Calculations on an O atom (neighbours Ga at 1.89 Å (which has 4 O), Ga at 2.04 Å (5 O), Zn at 2.08 Å (4 O), Zn at 2.16 Å (4 O); 3.71 Å from the defect) at an O vacancy (charge +2; the missing O was bonded to 1 Ga and 2 Zn; nearest metals Zn at 2.3 Å, Zn at 3.0 Å, Ga at 3.4 Å, Zn at 3.5 Å and Ga at 3.6 Å) in InGaZnO4 in the amorphous state with r2SCAN (remark: not checked against measurements; a learned potential made the glass; includes a lasting rearrangement of the glass; without the cell's charged background, about 0.2 eV higher per unit of positive charge; with the core hole its sign may differ) yield an initial-state O 1s binding-energy shift (relative to its element's mean in the defect-free film) of 0.64 eV and an initial-state O 1s binding-energy shift (relative to the same atom without the defect) of 0.82 eV. Calculations on an O atom (bonded to 4 Zn; 3.14 Å from the defect) at an O vacancy holding one H (charge -1; as H on metal; the missing O was bonded to 4 Zn; nearest metals Zn at 1.5 Å, Zn at 1.7 Å, In at 2.1 Å, Zn at 2.7 Å and Zn at 3.3 Å) in amorphous 1:1:4 indium-gallium-zinc oxide with r2SCAN (remark: not checked against measurements; a learned potential made the glass; it may ionize in a larger cell; metals trap two of the electrons, and in HSE06 such forms are almost never as stable as charge +1; without the cell's charged background, about 0.2 eV higher per unit of positive charge; with the core hole its sign may differ) yield an initial-state O 1s binding-energy shift (relative to its element's mean in the defect-free film) of 0.09 eV and an initial-state O 1s binding-energy shift (relative to the same atom without the defect) of -0.01 eV. Calculations on an O atom (bonded to 1 In and 3 Zn; 3.87 Å from the defect) at interstitial H (charge -1; as a hydroxyl; nearest metals Zn at 2.6 Å, Zn at 2.6 Å, Ga at 2.6 Å, Ga at 2.6 Å and In at 2.9 Å) in amorphous In-Ga-Zn oxide (In:Ga:Zn = 1:1:2) with r2SCAN (remark: not checked against measurements; a learned potential made the glass; metals trap two of the electrons, and in HSE06 such forms are almost never as stable as charge +1; includes a lasting rearrangement of the glass; without the cell's charged background, about 0.2 eV higher per unit of positive charge; with the core hole its sign may differ) yield an initial-state O 1s binding-energy shift (relative to its element's mean in the defect-free film) of -0.44 eV and an initial-state O 1s binding-energy shift (relative to the same atom without the defect) of -0.08 eV. With r2SCAN, we obtain for an O atom (bonded to 3 In; 3.63 Å from the defect) at an O vacancy (charge +2; the missing O was bonded to 3 In; nearest metals In at 2.3 Å, In at 2.5 Å, In at 3.0 Å, In at 3.2 Å and In at 3.5 Å) in amorphous 10:1:1 indium-gallium-zinc oxide (remark: not checked against measurements; a learned potential made the glass; without the cell's charged background, about 0.2 eV higher per unit of positive charge; with the core hole its sign may differ) an initial-state O 1s binding-energy shift (relative to its element's mean in the defect-free film) of 0.09 eV and an initial-state O 1s binding-energy shift (relative to the same atom without the defect) of 0.08 eV. With r2SCAN, we obtain for an O atom (bonded to 3 In; 3.09 Å from the defect) at an O vacancy (charge 0; the missing O was bonded to 1 In and 2 Ga; nearest metals Ga at 2.0 Å, In at 2.1 Å, Ga at 2.3 Å, In at 2.4 Å and In at 3.2 Å) in In-Ga-O in the amorphous phase (In:Ga at. ratio 2:1) (remark: not checked against measurements; a learned potential made the glass; with the core hole its sign may differ) an initial-state O 1s binding-energy shift (relative to its element's mean in the defect-free film) of -0.05 eV and an initial-state O 1s binding-energy shift (relative to the same atom without the defect) of 0.10 eV. With r2SCAN, we obtain for an O atom (bonded to 3 Ga; 3.55 Å from the defect) at interstitial H (charge -1; as a hydroxyl; nearest metals In at 2.6 Å, In at 2.7 Å, Ga at 2.8 Å, In at 2.8 Å and In at 3.0 Å) in amorphous In-Ga oxide (In:Ga = 1:1) (remark: not checked against measurements; a learned potential made the glass; the structure isn't a minimum in HSE06; metals trap two of the electrons, and in HSE06 such forms are almost never as stable as charge +1; includes a lasting rearrangement of the glass; without the cell's charged background, about 0.2 eV higher per unit of positive charge; with the core hole its sign may differ) an initial-state O 1s binding-energy shift (relative to its element's mean in the defect-free film) of 0.09 eV and an initial-state O 1s binding-energy shift (relative to the same atom without the defect) of -0.06 eV. Calculations on an O atom (bonded to 1 In, 1 Ga and 1 Zn; 2.42 Å from the defect) at interstitial H (charge -1; as a hydroxyl; nearest metals In at 2.4 Å, In at 2.5 Å, Ga at 2.6 Å, Zn at 2.7 Å and Zn at 2.8 Å) in amorphous 3:1:2 indium-gallium-zinc oxide with r2SCAN (remark: not checked against measurements; a learned potential made the glass; metals trap two of the electrons, and in HSE06 such forms are almost never as stable as charge +1; without the cell's charged background, about 0.2 eV higher per unit of positive charge; with the core hole its sign may differ) yield an initial-state O 1s binding-energy shift (relative to its element's mean in the defect-free film) of -0.17 eV and an initial-state O 1s binding-energy shift (relative to the same atom without the defect) of -0.25 eV. With r2SCAN, we obtain for an O atom (of a hydroxyl; neighbours Zn at 2.07 Å (which has 4 O), Zn at 2.11 Å (4 O), In at 2.23 Å (5 O); H at 0.992 Å; 0.99 Å from the defect) at interstitial H (charge -1; as a hydroxyl; nearest metals Zn at 2.1 Å, In at 2.4 Å, Zn at 2.5 Å, Zn at 2.6 Å and Zn at 2.9 Å) in amorphous In-Ga-Zn oxide (In:Ga:Zn = 5:1:6) (remark: not checked against measurements; a learned potential made the glass; the structure isn't a minimum in HSE06; it may ionize in a larger cell; metals trap two of the electrons, and in HSE06 such forms are almost never as stable as charge +1; includes a lasting rearrangement of the glass; without the cell's charged background, about 0.2 eV higher per unit of positive charge; with the core hole its sign may differ) an initial-state O 1s binding-energy shift (relative to its element's mean in the defect-free film) of 1.25 eV and an initial-state O 1s binding-energy shift (relative to the same atom without the defect) of 1.41 eV. With r2SCAN, we obtain for an O atom (bonded to 3 In; to 4 In without the defect; 1.68 Å from the defect) at interstitial H (charge +1; as a hydroxyl; nearest metals In at 2.5 Å, In at 2.6 Å, In at 2.7 Å, In at 2.9 Å and In at 3.0 Å) in In-Zn-O in the amorphous phase (In:Zn at. ratio 5:1) (remark: not checked against measurements; a learned potential made the glass; without the cell's charged background, about 0.2 eV higher per unit of positive charge; with the core hole its sign may differ) an initial-state O 1s binding-energy shift (relative to its element's mean in the defect-free film) of 0.44 eV and an initial-state O 1s binding-energy shift (relative to the same atom without the defect) of -0.06 eV. With r2SCAN, we obtain for an O atom (bonded to 2 Ga and 1 Zn; 3.23 Å from the defect) at interstitial H (charge -1; as a hydroxyl; nearest metals Zn at 2.4 Å, Ga at 2.4 Å, Zn at 2.6 Å, Ga at 2.9 Å and Zn at 3.2 Å) in amorphous 1:3:6 indium-gallium-zinc oxide (remark: not checked against measurements; a learned potential made the glass; it may ionize in a larger cell; metals trap two of the electrons, and in HSE06 such forms are almost never as stable as charge +1; without the cell's charged background, about 0.2 eV higher per unit of positive charge; with the core hole its sign may differ) an initial-state O 1s binding-energy shift (relative to its element's mean in the defect-free film) of -0.40 eV and an initial-state O 1s binding-energy shift (relative to the same atom without the defect) of -0.64 eV. With r2SCAN, we obtain for an O atom (of a hydroxyl; neighbours Zn at 2.05 Å (which has 4 O), Zn at 2.05 Å (4 O), Ga at 2.19 Å (5 O); H at 0.977 Å; 0.98 Å from the defect) at interstitial H (charge +1; as a hydroxyl; nearest metals Zn at 2.4 Å, Zn at 2.4 Å, Zn at 2.5 Å, Ga at 2.6 Å and Ga at 2.7 Å) in Ga-Zn-O in the amorphous phase (Ga:Zn at. ratio 1:1) (remark: not checked against measurements; a learned potential made the glass; includes a lasting rearrangement of the glass; without the cell's charged background, about 0.2 eV higher per unit of positive charge; with the core hole its sign may differ) an initial-state O 1s binding-energy shift (relative to its element's mean in the defect-free film) of 0.53 eV and an initial-state O 1s binding-energy shift (relative to the same atom without the defect) of 0.66 eV. Calculations on an O atom (bonded to 3 In and 1 Ga; 3.03 Å from the defect) at an O vacancy (charge 0; the missing O was bonded to 2 In and 1 Ga; nearest metals Ga at 1.6 Å, In at 1.7 Å, In at 2.2 Å, Zn at 3.8 Å and In at 3.9 Å) in amorphous 2:1:1 indium-gallium-zinc oxide with r2SCAN (remark: not checked against measurements; a learned potential made the glass; with the core hole its sign may differ) yield an initial-state O 1s binding-energy shift (relative to its element's mean in the defect-free film) of 0.26 eV and an initial-state O 1s binding-energy shift (relative to the same atom without the defect) of 0.09 eV.